DFT results

Rh6Cu5Sb (Cmmm) by DFT (r2SCAN) => magnetic moment per atom 0.25 Bohr magnetons per atom
C8H10O8P2U (P21/c) by r2SCAN+rVV10 => magnetic moment per atom 0.00 Bohr magnetons per atom
GdPtCrO6 (P-31c) by DFT (r2SCAN) => magnetic moment per atom 0.89 Bohr magnetons per atom
Rb2Pu2VSe6 (C2/m) by r2SCAN+rVV10 => magnetic moment per atom 1.00 Bohr magnetons per atom